According to DFT-PBEsol, the band of the symmetric Ge-O stretch of OH bonded to Ge (one mode per cell) at the reacting site before the step Ge-O-H* + HfCl4 → Ge-O-HfCl3* + HCl (earlier: GeCl4 binds at O-H and loses Cl as HCl, then H2O replaces the grafted group's Cl with OH, releasing HCl (three times)) on low-cristobalite SiO2(101) (single-silanol coverage: 4.9 nm⁻²) (cell covering 1.6 square nanometres) (remark: not checked against measurements; less sure, as it couples to atoms that were held; rough, from few k-points) has an infrared intensity (per cell, summed over both in-plane directions) of 13 km/mol.
According to DFT-PBEsol, the band of the Hf-N stretch of N bonded to two C and Hf (mixed with the rock of CH3 bonded to C; skeletal bend at N bonded to two C and Hf; one mode per cell) at the reacting site after the step Si-H* + Hf(NEt2)4 → Si-Hf(NEt2)3* + HNEt2 on H-saturated Si(100)-2×1 (two H per dimer, one on each Si) (cell covering 1.2 square nanometres) (remark: not checked against measurements; the product may have lower forms) has an infrared intensity (per cell, field normal to the surface) of 2.7 km/mol.
At the DFT-PBEsol level, the band of the bend of NH bonded to two Si (the higher in wavenumber of 2 such; 2 modes per cell) at the reacting site before the step N-H* + MoF6 → N-MoF5* + HF on β-Si3N4(0001) with 6.0 NH2/nm² and 6.0 NH/nm² (cell covering 1.5 square nanometres) (remark: not checked against measurements; other bonds also changed, which the equation doesn't show; rough, from few k-points) shows an infrared intensity (per cell, summed over both in-plane directions) of 480 km/mol.